When PbBrCl (Cmmm) is calculated with rev-vdW-DF2, the lowest zone-center optical phonon frequency (negative if imaginary) is -28.02 cm⁻¹.